crystal & symmetry & case & method & remark & energy relative to the I4/mmm structure [meV/atom] \\
\hline
orthorhombic Ta$_2$O$_5$ & Pmmn, no. 59 & - & SevenNet-l3i5 (machine-learned potential) & - & -124.3 \\
quartz (SiO$_2$) & P3$_2$21, no. 154 & - & optB88-vdW & doubtful: it includes the strain energy of another functional's geometry & -49.99 \\
tetragonal RbCuO & I4/mmm, no. 139 & initially I$\bar{4}$m2 & r2SCAN & - & 0.00 \\
hexagonal CuF & P6$_3$mc, no. 186 & - & PBEsol & - & -78.09 \\
cubic VO$_2$ & Fm$\bar{3}$m, no. 225 & - & SevenNet-l3i5 (machine-learned potential) & - & 132.4 \\